Simulation summary

* Cu2CdGeS2Te2 (space group Ama2): GGA-PBEsol density of states within about 0.4 eV of the Fermi energy 0.161 states/eV per atom
* TiCo4Cu (space group F-43m): MACE-MPA-0 (machine-learned potential) bulk elastic modulus 194 GPa
* Cu₂CdGeTe₄ (space group I4̄), -4.5% (001) biaxial strain: r²SCAN unit-cell edge length a 5.849 Å, lattice parameter c 12.91 Å, D_calc 6.183 g/cm³, mean nearest-neighbour distance 2.587 Å, distance from tellurium to the closest atom in its first coordination shell 2.548 Å, distance from tellurium to the furthest atom in its first coordination sphere 2.781 Å; vs experiment: unstrained Cu2CdGeTe4 (stannite, I-42m): density 6.12 g/cm³ (300 K, X-ray)
* gallium antimonate (GaSbO₄) (space group Pnc2): mBEEF atomic volume 11 Å³ per atom